diamond:Bi (Fd-3m host, 1.56% Bi occupancy of the C sites, 2.8×10²¹ dopants per cm³) (periodic dopants in the neutral charge state, lattice vectors of the r2SCAN-relaxed undoped host, spin-orbit effects omitted) was studied in r2SCAN (remark: not checked against measurements; its carriers are neither clearly free nor bound), where its mean energy of the Bi s level in the conduction band (above the valence band edge) equals 4.19 eV, its bottom of the Bi s level in the conduction band (above the valence band edge) equals 3.60 eV, its top of the Bi s level in the conduction band (above the valence band edge) equals 4.43 eV, its filling of the Bi s level in the conduction band equals 21 % and its share on Bi of the Bi s level in the conduction band equals 32 %.